First-principles data

Pt_3 supported on the 0.5 ML (2×1) phase of O chemisorbed in the threefold hollows of W(110), unreacted with the surface by PBEsol (remark: the same calculation in r2SCAN+rVV10 missed its lab check; rests on an intact structure that is metastable against reacting with the surface) => energy change on going from the flat-lying to the heaped or upright form 1.99 eV